Calculated properties

HSE06 on r2SCAN+rVV10 geometries predicts that 2H-MoSe2 (P63/mmc) with Cl on 6.25% of the Se sites (2.0×10²¹ cm⁻³) (bulk layered crystal, periodic array of neutral dopants, at the undoped r2SCAN+rVV10 lattice, no spin-orbit coupling) (remark: not checked against measurements; its carriers are neither clearly free nor bound; the conduction band edge is ill-defined) has a shift on doping of the fourth-lowest level into which the conduction band edge splits (majority spin) of 0.132 eV and a spectral weight of the fourth-lowest level into which the conduction band edge splits (majority spin) of 17 %.

LAK on r2SCAN geometries gives hexagonal SiC (4H, P6₃mc) with 3.0×10²¹ In atoms/cm³ occupying 6.25% of the C positions (periodic array of neutral dopants, site beside 4 Si (hexagonal), at the undoped r2SCAN lattice, site symmetry 3m, no spin-orbit coupling) (remark: not checked against measurements; another form is close in energy, and other methods may prefer it; the conduction band edge is ill-defined) a shift on doping of the fourth-lowest level into which the conduction band edge splits (majority spin) of 0.379 eV, a spectral weight of the fourth-lowest level into which the conduction band edge splits (majority spin) of 13 %, a shift on doping of the fifth-lowest level into which the conduction band edge splits (majority spin) of 0.817 eV and a spectral weight of the fifth-lowest level into which the conduction band edge splits (majority spin) of 10 %.